Rh3Zn4 (11-20) in R-3 was studied in r2SCAN meta-GGA, where its surface energy σ equals 1.91 J m-2.

SnGe4O9 (1 0 0) in C2 was studied in r2SCAN meta-GGA, where its surface energy σ equals 0.84 J m-2.

Within r2SCAN meta-GGA, Ti2VN3 (10-13) in P6_3/mmc is found to have a surface energy σ of 1.94 J m-2.

CaRh3Si2 (0 1 0) in Imma was studied in r2SCAN meta-GGA, where its surface energy σ equals 1.83 J m-2.

TaAgAu (0 0 1) in P4/nmm was studied in r2SCAN meta-GGA, where its surface energy σ equals 1.08 J m-2.

Within r2SCAN meta-GGA, Ti2TcFe (11-26) in R-3m is found to have a surface energy σ of 2.74 J m-2.

Within r2SCAN meta-GGA, La2MgO4 (1 1 1) in Pbam is found to have a surface energy σ of 0.75 J m-2.

Within r2SCAN meta-GGA, the (001) surface of Ni3Al4O9 in Cm is found to have a surface energy σ of 1.41 J m-2.

TiSnF8 (1 0 1) in P2_1 was studied in r²SCAN+U+rVV10, where its surface energy σ equals 0.21 J m-2.

Within r2SCAN meta-GGA, Ca2LaYGa2O8 (1 0 0) in Pmc2_1 is found to have a surface energy σ of 1.20 J m-2.

Ti13Rh4Pt15N6 (1 1 0) in Pm-3m was studied in r2SCAN meta-GGA, where its surface energy σ equals 2.33 J m-2.

Within r²SCAN+rVV10, the (100) surface of Sr2BeSb2 in Pnma is found to have a surface energy σ of 0.65 J m-2.

The (120) surface of Ni4TlPb4Bi8 in P21 (no spin) was studied in r2SCAN meta-GGA (remark: perhaps lowered by a distortion), where its surface energy σ equals 0.14 J m-2.

ScSn2 (20-21) in P6_222 was studied in r2SCAN meta-GGA, where its surface energy σ equals 0.85 J m-2.

Sr4Ti3GeO12 (1 1 0) in Im-3m was studied in r2SCAN meta-GGA, where its surface energy σ equals 1.38 J m-2.

AgCuZnSiS4 (0 3 2) in Pc was studied in r2SCAN meta-GGA (remark: perhaps lowered by a distortion), where its surface energy σ equals 0.40 J m-2.